PET-OMAD-S (machine-learned potential) gives PbCdS2 (P3m1) a cell volume per atom of 29.2 Å³/atom.